## FGdO (R-3m, No. 166)
r2SCAN results
volume per atom: 13.8 Å3/atom